DFT results

According to ωB97M-V//r²SCAN+rVV10, the etch step (*O)3Si(CH3) + HF(g) → (*O)3SiF + CH4(g) (HF replacing CH3) on amorphous SiO2 with 4.1 Si-CH3 per nm² (initial bond lengths at one Si site: Si–O 1.62, 1.64, 1.67 Å, Si–C 1.85 Å, cell area 1.45 nm²) (remark: r2SCAN+rVV10 missed its lab check on barriers; may include the release of crowding strain; one patch of a glass that a learned potential made; one site of one small amorphous model) has an activation barrier (from the adsorbed state) of 1.93 eV, a transition-state energy (relative to the separated reactants) of 1.53 eV and a reverse barrier (from the adsorbed products) of 3.37 eV.
According to RPBE//r²SCAN+rVV10, the reaction PCl3(g) → PCl2* + Cl* (dissociative adsorption; the two halves go to opposite ends of two neighbouring dimers) at whichever two nearby dimer atoms give the lowest path (bare Si and bare Si) on clean Si(001) 2×1 (2.36 nm² surface cell) (remark: r2SCAN+rVV10 missed its lab check on barriers) has an activation barrier (from the adsorbed state) of 0.32 eV, a transition-state energy (relative to the separated reactants) of 0.34 eV and a reverse barrier of 2.14 eV.
At the RPBE//r²SCAN+rVV10 level, the reaction O-H* + AlCl3 → O-AlCl2* + HCl (first ligand exchange) on amorphous HfO2 with 6.7 OH per nm² (1.19 nm² cell) (remark: r2SCAN+rVV10 missed its lab check on barriers; a higher saddle may lie on the way; a more strongly bound state lies off this path; one patch of a glass that a learned potential made) shows an activation barrier (from the adsorbed state) of 1.15 eV and an overall barrier (largest rise from any state to a later one, desorption included) of 1.15 eV.
At the rev-vdW-DF2//r²SCAN+rVV10 level, the reaction SiMe2(NMe2)2 → C6H17N2Si* + H* (by C-H scission, with the H going to the surface's N; SiMe2(NMe2)2 = bis(dimethylamino)dimethylsilane) on clean (100) surface of TiN (1.16 nm² supercell) (remark: r2SCAN+rVV10 missed its lab check on barriers) shows an activation barrier (from the adsorbed state) of 1.30 eV and a transition-state energy (relative to the separated reactants) of 0.12 eV.
According to HSE06-D3(BJ)//r²SCAN+rVV10, the reaction NH2* + MeSO3H → O3SMe* + NH3 (MeSO3H = methanesulfonic acid) on amorphous Si3N4 with 4.3 NH2 and 4.3 NH per 100 Å² of surface (1.16 nm² supercell) (remark: r2SCAN+rVV10 missed its lab check on barriers; its edge-sharing tetrahedra may be unusually reactive; one patch of a glass that a learned potential made; the slab has a lower form) has an activation barrier (from the adsorbed state) of 0.53 eV, a transition-state energy (relative to the separated reactants) of -0.64 eV and a largest barrier from a minimum on the path itself of 0.68 eV.
At the RPBE//r²SCAN+rVV10 level, the reaction GeCl4(g) → GeCl3* + Cl* (dissociative adsorption) at the two atoms of one dimer (bare Ge and bare Ge) on otherwise H-covered Si(001) with a (2×1) reconstruction (2.36 nm² surface cell) (remark: r2SCAN+rVV10 missed its lab check on barriers) shows an activation barrier (from the adsorbed state) of 0.26 eV, a transition-state energy (relative to the separated reactants) of 0.47 eV, a reverse barrier of 1.87 eV and an overall barrier (largest rise from any state to a later one) of 0.47 eV.
At the rev-vdW-DF2//r²SCAN+rVV10 level, the reaction HfCl4 → HfCl3* + Cl* on a-Al2O3 with 7.2 F/nm² (1.11 nm² supercell) (remark: r2SCAN+rVV10 missed its lab check on barriers; an unconfirmed saddle; includes a rearrangement of the surface; one patch of a glass that a learned potential made; the slab has a lower form) shows an activation barrier (from the adsorbed state) of 0.18 eV.
At the RPBE//r²SCAN+rVV10 level, the reaction C5H14NSi* + H2O → SiMe3(NMe2) + OH* at a full inhibitor layer of (dimethylamino)trimethylsilane (bound by SiMe3(NMe2) → SiC5H14N* + ½ H2; 2.0 per nm²) on bare (110) face of molybdenum (1.54 nm² supercell) (remark: r2SCAN+rVV10 missed its lab check on layers' densities and losses; includes a rearrangement of the surface) shows an activation barrier (from the adsorbed state) of 0.41 eV.